| crystal | symmetry | system | method | remark | result | expt. |
|---|---|---|---|---|---|---|
| NaLaBi2O6 | R3 | - | r2SCAN | - | wavenumber of the lowest-lying optical phonon at the Brillouin zone centre (negative if imaginary) 103.1 cm⁻¹; orientationally averaged electronic relative permittivity εr,∞ 6.802; n_avg (long-wavelength limit, mean over directions) 2.608 | - |
| BaCu2Al | R-3m | +0.75% [0001] uniaxial strain | HSE06 | - | wavenumber of the lowest-lying optical phonon at the Brillouin zone centre (negative if imaginary) 52.05 cm⁻¹ | - |
| Sr2RhAg | P4/mmm | - | HISS | - | wavenumber of the lowest-lying optical phonon at the Brillouin zone centre (negative if imaginary) 68.36 cm⁻¹ | - |
| ordered CdS0.8Se0.2 | R3m | - | r2SCAN | - | wavenumber of the lowest-lying optical phonon at the Brillouin zone centre (negative if imaginary) 26.38 cm⁻¹ | - |
| ordered Sn0.1Si0.3Ge0.6 | Cm | at 4 GPa | PET-OMat-S (machine-learned potential) | - | wavenumber of the lowest-lying optical phonon at the Brillouin zone centre (negative if imaginary) 59.94 cm⁻¹ | - |
| La2Cr2O3S2 | I4/mmm | - | PET-OMat-S (machine-learned potential) | not the ground state | wavenumber of the lowest-lying optical phonon at the Brillouin zone centre (negative if imaginary) -33.71 cm⁻¹ | - |
| LiRuF6 | P312 | -1.2% biaxial strain in the (0001) plane | SevenNet-l3i5+D3(BJ) (machine-learned potential) | - | wavenumber of the lowest-lying optical phonon at the Brillouin zone centre (negative if imaginary) 113.7 cm⁻¹ | - |
| chalcopyrite AgGaS2 | I-42d | -3% biaxial strain in the (001) plane | r2SCAN | - | wavenumber of the lowest-lying optical phonon at the Brillouin zone centre (negative if imaginary) 33.22 cm⁻¹; orientationally averaged electronic relative permittivity εr,∞ 6.355; n_avg (long-wavelength limit, mean over directions) 2.521 | unstrained AgGaS2 (chalcopyrite, I-42d): electronic permittivity = 5.7, refractive index = 2.4 |
| Rb2AuI | Fm-3m | - | PBEsol | - | wavenumber of the lowest-lying optical phonon at the Brillouin zone centre (negative if imaginary) 40.37 cm⁻¹; orientationally averaged electronic relative permittivity εr,∞ 4.197; n_avg (long-wavelength limit, mean over directions) 2.049; birefringence Δn (ne − no) 0.000 | - |
| Mg4ZnO5 | R-3m | - | MACE-MPA-0 (machine-learned potential) | - | wavenumber of the lowest-lying optical phonon at the Brillouin zone centre (negative if imaginary) 102.8 cm⁻¹ | - |
| Sr2AlNbO6 | Fm-3m | under biaxial strain of -1% in the (001) plane | PBEsol | - | wavenumber of the lowest-lying optical phonon at the Brillouin zone centre (negative if imaginary) -66.78 cm⁻¹ | - |
| CsPSSe2 | Immm | -1.6% [100] uniaxial strain | HSE06 | - | wavenumber of the lowest-lying optical phonon at the Brillouin zone centre (negative if imaginary) 28.92 cm⁻¹ | - |
| Bi2Se3 | P21/m | - | r2SCAN | - | wavenumber of the lowest-lying optical phonon at the Brillouin zone centre (negative if imaginary) 37.27 cm⁻¹ | - |
| InAl3P4 | Pmm2 | - | r2SCAN | - | wavenumber of the lowest-lying optical phonon at the Brillouin zone centre (negative if imaginary) 85.15 cm⁻¹; orientationally averaged electronic relative permittivity εr,∞ 7.829; n_avg (long-wavelength limit, mean over directions) 2.798 | - |
| Cu2GeSSe2 | Cmc21 | under biaxial strain of +1.2% in the (010) plane | PBEsol | - | wavenumber of the lowest-lying optical phonon at the Brillouin zone centre (negative if imaginary) 52.65 cm⁻¹ | - |
| In3Ga5Se5S3 | P3m1 | under biaxial strain of +0.75% in the (0001) plane | r2SCAN+D3(BJ) | - | wavenumber of the lowest-lying optical phonon at the Brillouin zone centre (negative if imaginary) 12.93 cm⁻¹ | - |
| WPd2 | Immm | under biaxial strain of +1% in the (001) plane | HSE06 | - | wavenumber of the lowest-lying optical phonon at the Brillouin zone centre (negative if imaginary) 112.9 cm⁻¹ | - |
| PbWF6 | P312 | - | PBEsol | doubtful: differences from other cells or methods may come from unequal k-meshes, smearings or other settings | wavenumber of the lowest-lying optical phonon at the Brillouin zone centre (negative if imaginary) 41.17 cm⁻¹ | - |
| β-PbO2 | - | under biaxial strain of -2.4% in the (100) plane | r2SCAN | - | wavenumber of the lowest-lying optical phonon at the Brillouin zone centre (negative if imaginary) 89.92 cm⁻¹ | - |
| SrGa2O4 | P21 | - | PBEsol | - | wavenumber of the lowest-lying optical phonon at the Brillouin zone centre (negative if imaginary) 64.48 cm⁻¹; orientationally averaged electronic relative permittivity εr,∞ 3.451; n_avg (long-wavelength limit, mean over directions) 1.858 | - |
| ordered Ga0.5Al0.5P | P21/m | - | PBEsol | - | wavenumber of the lowest-lying optical phonon at the Brillouin zone centre (negative if imaginary) 66.71 cm⁻¹; isotropic average of the lattice thermal conductivity tensor at 300 K 33.27 W/mK; directionally averaged lattice thermal conductivity at 300 K without isotope scattering 34.10 W/mK | - |
| InGa3Te2S2 | P3m1 | - | r2SCAN+D3(BJ) | - | wavenumber of the lowest-lying optical phonon at the Brillouin zone centre (negative if imaginary) 19.85 cm⁻¹ | - |
| BaCu2O2 | I41/amd | +3% shear strain between [100] and [001] | rigid-ion Morse (force field) | - | wavenumber of the lowest-lying optical phonon at the Brillouin zone centre (negative if imaginary) -39.43 cm⁻¹ | - |
| As2S2Se | R-3m | - | rev-vdW-DF2 | - | wavenumber of the lowest-lying optical phonon at the Brillouin zone centre (negative if imaginary) 21.52 cm⁻¹ | - |
| wolframite-type ScTaO4 | - | uniaxial [100] strain of +2%, laterally clamped | r2SCAN+D3(BJ) | - | wavenumber of the lowest-lying optical phonon at the Brillouin zone centre (negative if imaginary) 113.3 cm⁻¹; orientationally averaged electronic relative permittivity εr,∞ 4.663; n_avg (long-wavelength limit, mean over directions) 2.159 | - |
| Al2Ga2P3As | P3m1 | - | r2SCAN | - | wavenumber of the lowest-lying optical phonon at the Brillouin zone centre (negative if imaginary) 65.75 cm⁻¹ | - |
| V2SiO5 | I41/amd | uniaxial [001] strain of -4.5%, laterally clamped | r2SCAN | - | wavenumber of the lowest-lying optical phonon at the Brillouin zone centre (negative if imaginary) -71.22 cm⁻¹ | - |
| Hg2AsI2 | P-1 | at 4 GPa | PET-MAD-S 1.6+D3(BJ) (machine-learned potential) | - | wavenumber of the lowest-lying optical phonon at the Brillouin zone centre (negative if imaginary) 30.58 cm⁻¹ | - |
| WMnFeAl | F-43m | under biaxial strain of -1% in the (001) plane | PBEsol | - | wavenumber of the lowest-lying optical phonon at the Brillouin zone centre (negative if imaginary) 189.4 cm⁻¹ | - |
| ordered BeSe0.4Te0.6 | I-4m2 | at 3 GPa | r2SCAN | - | wavenumber of the lowest-lying optical phonon at the Brillouin zone centre (negative if imaginary) 72.50 cm⁻¹; isotropic average of the lattice thermal conductivity tensor at 300 K 44.90 W/mK; phonon thermal conductivity perpendicular to the c-axis at 300 K 53.60 W/mK; directionally averaged lattice thermal conductivity at 300 K without isotope scattering 67.23 W/mK | - |
| Zn5SSe4 | I-4m2 | - | Stillinger-Weber (force field) | - | wavenumber of the lowest-lying optical phonon at the Brillouin zone centre (negative if imaginary) 61.13 cm⁻¹ | - |
| Sr6AsN | C2/m | -3% [100] uniaxial strain | r2SCAN | - | wavenumber of the lowest-lying optical phonon at the Brillouin zone centre (negative if imaginary) 51.01 cm⁻¹ | - |